First-principles data

the dissociation of adsorbed SiH₃N(CH₃)₂ into adsorbed N(CH₃)₂ and SiH₃ on the Si-terminated Mo₅Si₃(110) surface was studied in rev-vdW-DF2 (remark: this method missed its lab check; further bonds break past the saddle), where its transition-state energy relative to the adsorbed reactant equals 0.52 eV and its TS energy vs. gas-phase reactant equals -0.98 eV.

the reaction Mo((CH3)3CN)2Cl2* → Mo(CH3C(CH2)(CH3)N)((CH3)3CN)Cl2* + H* on Mo(110) precovered with 6.8 N per nm² (1.75 nm² cell) was studied in rev-vdW-DF2 (remark: this method missed its lab check on clean surfaces' barriers; the surface itself rearranges; the layer rearranges into a higher form than its reference, and a lower one may exist; it may split as it lands), where its transition-state energy relative to the adsorbed reactant equals 1.05 eV.

Within rev-vdW-DF2, the reaction AlH2(N(CH3)3)* → AlH2* + N(CH3)3* on Ir(111) (remark: this method missed its lab check) is found to have a transition-state energy relative to the adsorbed reactant of 1.49 eV.

the reaction RhCp(CO)2* → RhCp(CO)* + CO* on Al/Rh-terminated RhAl(110) was studied in optB88-vdW//rev-vdW-DF2 (remark: the same calculation in rev-vdW-DF2 missed its lab check), where its transition-state energy relative to the adsorbed reactant equals 0.23 eV and its TS energy vs. gas-phase reactant equals -2.35 eV.

Within optB88-vdW//rev-vdW-DF2, CO* → C* + O* on CO-precovered Ru(0001) (9.8 CO/nm²) (1.02 nm² cell) (remark: the same calculation in rev-vdW-DF2 missed its lab check on clean surfaces' barriers) is found to have a transition-state energy relative to the adsorbed reactant of 2.54 eV, a reverse activation barrier from the separately adsorbed products of 2.03 eV, a TS energy vs. gas-phase reactant of 0.88 eV and a ΔETS relative to the clean surface (gas-phase reference for both) of 0.74 eV.

Within optB88-vdW//rev-vdW-DF2, the reaction Ti(NH)I4* → TiI4* + NH* on N/Ti-terminated TiN(100) (remark: the same calculation in rev-vdW-DF2 missed its lab check; the saddle has no imaginary mode on a rigid slab; the top lies below the separated reactants or products) is found to have a transition-state energy relative to the adsorbed reactant of 2.09 eV.

HCOO* → CO₂* + H* on Rh(211) was studied in r2SCAN+rVV10//rev-vdW-DF2 (remark: the same calculation in rev-vdW-DF2 missed its lab check; the slab's lower magnetic state isn't used), where its transition-state energy relative to the adsorbed reactant equals 1.04 eV.

the reaction Al(CH3CH(CH3)O)(N(CH3)2)2* → Al(CH3CH(CH3)O)(N(CH3)2)* + N(CH3)2* on Al-terminated γ-TiAl(110) was studied in RPBE//rev-vdW-DF2, where its transition-state energy relative to the adsorbed reactant equals 0.52 eV and its TS energy vs. gas-phase reactant equals -0.76 eV.

Within RPBE//rev-vdW-DF2, dissociation of surface-bound cyclo[CCHCHCHCH] into cyclo[CCCHCHCH]* and H* on Mo₃Si(110) terminated by Si is found to have a transition-state energy relative to the adsorbed reactant of 0.99 eV.

Within r2SCAN+rVV10//rev-vdW-DF2, cleavage of chlorine from surface-bound SiCl₃F, with SiCl₂F and Cl both staying adsorbed, on C54-TiSi₂(111) terminated by silicon (remark: the same calculation in rev-vdW-DF2 missed its lab check) is found to have a transition-state energy relative to the adsorbed reactant of 0.83 eV and a TS energy vs. gas-phase reactant of 0.46 eV.

Within r2SCAN+rVV10//rev-vdW-DF2, the reaction CH3NH2* → CH2NH2* + H* on Si-terminated ZrSi2(021) (axes c < a < b) (remark: the same calculation in rev-vdW-DF2 missed its lab check) is found to have a transition-state energy relative to the adsorbed reactant of 1.18 eV and a TS energy vs. gas-phase reactant of 0.05 eV.

Within r2SCAN+rVV10//rev-vdW-DF2, NH₃* → NH₂* + H* on W(110) (remark: the same calculation in rev-vdW-DF2 missed its lab check) is found to have a transition-state energy relative to the adsorbed reactant of 0.85 eV and a TS energy vs. gas-phase reactant of -0.48 eV.